alpha-silicon nitride (space group P31c) by r2SCAN+rVV10 → shear modulus G 144 GPa, Young's modulus 360 GPa; vs observed: Young's modulus = 310 GPa (α, ceramic); Si3N4 (β, P63/m): shear modulus = 123 GPa
triclinic Ag16Hg8Ge7RuS32 (space group P1) by r²SCAN → compression modulus 57 GPa
rhombohedral Ba6Mg7 (space group R-3m) by r²SCAN → computed energy gap 0.0 eV
monoclinic Cu2CdSiSeS3 (space group Cm) by DD-r2SCANH with spin-orbit coupling → computed energy gap 2.2 eV